Calculated properties

We ran LAK ΔSCF on r2SCAN geometries on a Ta atom (bonded to 1 C at 1.95 Å and 4 N at 2.05 to 2.70 Å; bonded to the added C; 0.3 Å outside the electrode's outer plane) at C on O's site (2.2 Å into the monoclinic HfO2(001) from the electrode's outer plane) in a stack of monoclinic HfO2(001) slab confined between the (001) faces of two TaN electrodes (remark: atoms' shifts narrowly missed their lab check; one small model of the interface; the stack has a lower, rebuilt form) and found that its Ta 4f binding energy shift with respect to the same atom without the defect is -0.45 eV.
We ran HSE06 ΔSCF on r2SCAN geometries on the complex formed by a tantalum atom occupying a tungsten lattice site and a vacancy on the tungsten sublattice (Ta(W)–V(W)) in 2H-tungsten(IV) sulfide (2H polytype, at the measured lattice, charge -1, atom: Ta with 6 S at 2.40 to 2.46 Å and 1 W at 3.05 Å, part of the defect) (remark: such values missed their lab check, which had only other elements; the frozen core may make Ta's shifts 10 to 20% too large) and found that its Ta 4f core-level shift with respect to Ta_W in the -1 charge state is 0.38 eV.
When the complex formed by a gallium atom occupying a hafnium lattice site and a tantalum atom occupying a hafnium lattice site (Ga(Hf)–Ta(Hf)) in hafnium zirconate (space group Pc) (polar orthorhombic phase, Hf and Zr in alternate (001) planes, charge -2, atom: Ta with 7 O at 1.90 to 2.17 Å, part of the defect) is calculated with r2SCAN ΔSCF (remark: such values missed their lab check, which had only other elements; the frozen core may make Ta's shifts 10 to 20% too large; less sure, as charge may have moved towards the hole), the Ta 4f core-level shift with respect to Ta_Hf in the +1 charge state is -1.66 eV and the Ta 4f XPS shift due to final-state effects (referenced to tantalum substituting for hafnium in the +1 charge state) is -0.54 eV.